Computed values

Compound & Symmetry & Theory & Result \\
\hline
monoclinic Sr₄P₂O & P2₁/m & r2SCAN+rVV10 & m*_DOS (electrons) 0.27 m_0; effective density of states in the conduction band at 300 K 3.6e+18 cm⁻³; energy of the next conduction band above the lowest one 0.34 eV; valence-band hole effective mass 0.63 m_0; effective hole mass for density of states calculations 2.1 m_0; 300 K effective density of valence-band states NV 7.8e+19 cm⁻³ \\
monoclinic PbSnH₂Cl₈ & C2/m & r2SCAN+rVV10 & m*_DOS (electrons) 6.5 m_0; effective density of states in the conduction band at 300 K 4.1e+20 cm⁻³; energy of the next conduction band above the lowest one 1.03 eV; valence-band hole effective mass 1.4 m_0; effective hole mass for density of states calculations 4.7 m_0; 300 K effective density of valence-band states NV 2.5e+20 cm⁻³ \\
trigonal Cs₃TlV₂O₈ & P3̄m1 & DFT (r2SCAN) & m*_DOS (electrons) 20 m_0; effective density of states in the conduction band at 300 K 2.2e+21 cm⁻³; energy of the next conduction band above the lowest one 1.16 eV; valence-band hole effective mass 3.9 m_0; effective hole mass for density of states calculations 12 m_0; 300 K effective density of valence-band states NV 1.1e+21 cm⁻³ \\
MoF5 & Pbcm & r2SCAN+U+rVV10 & m*_DOS (electrons) 24 m_0; effective density of states in the conduction band at 300 K 2.9e+21 cm⁻³; separation between the lowest conduction band and the next one of the same spin 0.00 eV; valence-band hole effective mass 18 m_0; effective hole mass for density of states calculations 23 m_0; 300 K effective density of valence-band states NV 2.8e+21 cm⁻³ \\
triclinic C₂₂H₁₆Cd₂N₆O₈ & P1̄ & r2SCAN+rVV10 & m*_DOS (electrons) 7.4 m_0; effective density of states in the conduction band at 300 K 5e+20 cm⁻³; energy of the next conduction band above the lowest one 0.10 eV; valence-band hole effective mass 7.7 m_0; effective hole mass for density of states calculations 7.6 m_0; 300 K effective density of valence-band states NV 5.2e+20 cm⁻³ \\
monoclinic CsLiCaCl₄ & P2₁/m & r2SCAN+rVV10 & m*_DOS (electrons) 0.53 m_0; effective density of states in the conduction band at 300 K 9.6e+18 cm⁻³; energy of the next conduction band above the lowest one 0.64 eV; valence-band hole effective mass 2.5 m_0; effective hole mass for density of states calculations 4.9 m_0; 300 K effective density of valence-band states NV 2.7e+20 cm⁻³ \\
K2DyHoSe4 & P2/m & r2SCAN+rVV10 & m*_DOS (electrons) 1.3 m_0; effective density of states in the conduction band at 300 K 3.6e+19 cm⁻³; energy of the next conduction band above the lowest one 0.00 eV; valence-band hole effective mass 0.69 m_0; effective hole mass for density of states calculations 1.3 m_0; 300 K effective density of valence-band states NV 3.8e+19 cm⁻³ \\
orthorhombic GdBe₂B₄O₈(BO₃) & Pna2₁ & DFT (r2SCAN) & m*_DOS (electrons) 47 m_0; effective density of states in the conduction band at 300 K 8e+21 cm⁻³; separation between the lowest conduction band and the next one of the same spin 0.00 eV; separation between the spin-up and spin-down conduction band minima 1.12 eV; valence-band hole effective mass 8.1 m_0; effective hole mass for density of states calculations 10 m_0 \\
RbLi2PbF5 & P4/mmm & DFT (r2SCAN) & m*_DOS (electrons) 3.6 m_0; effective density of states in the conduction band at 300 K 1.7e+20 cm⁻³; energy of the next conduction band above the lowest one 1.94 eV; valence-band hole effective mass 4.3 m_0; effective hole mass for density of states calculations 10 m_0; 300 K effective density of valence-band states NV 8.2e+20 cm⁻³ \\
trigonal RbMnPuCl₆ & P3̄1c & r2SCAN+U+rVV10 & m*_DOS (electrons) 12 m_0; effective density of states in the conduction band at 300 K 1e+21 cm⁻³; separation between the lowest conduction band and the next one of the same spin 0.00 eV; separation between the spin-up and spin-down conduction band minima 1.67 eV; effective hole mass for density of states calculations 15 m_0; 300 K effective density of valence-band states NV 1.5e+21 cm⁻³ \\
monoclinic Sr₃P₁₄ & P2₁/c & DFT (r2SCAN) & m*_DOS (electrons) 3.9 m_0; effective density of states in the conduction band at 300 K 2e+20 cm⁻³; energy of the next conduction band above the lowest one 0.00 eV; valence-band hole effective mass 2.4 m_0; effective hole mass for density of states calculations 4.8 m_0; 300 K effective density of valence-band states NV 2.6e+20 cm⁻³ \\
monoclinic BaAg₂SiTe₃Se & Cm & r2SCAN+rVV10 & m*_DOS (electrons) 0.42 m_0; effective density of states in the conduction band at 300 K 6.9e+18 cm⁻³; energy of the next conduction band above the lowest one 1.48 eV; valence-band hole effective mass 0.37 m_0; effective hole mass for density of states calculations 0.37 m_0; 300 K effective density of valence-band states NV 5.7e+18 cm⁻³ \\